Simulation summary

1. Ta3 W1 (P2/m, No. 10): DFT-r2SCAN main component V_zz of the EFG tensor at W -2.70 ×10²¹ V/m², asymmetry parameter of the electric field gradient at W 0.17
2. Ba6 Br3 Cl1 Pt2 (C2/m, No. 12): r²SCAN+rVV10 plasma energy 1.73 eV, Fermi velocity v_F (rms) 3.15 ×10⁵ m/s, electrical resistivity times electron MFP 55.5 ×10⁻¹⁶ Ω m², smallest principal plasma frequency 0.66 eV, largest intraband plasma frequency 2.58 eV, resistivity–mean free path product along the best axis 24.6 ×10⁻¹⁶ Ω m²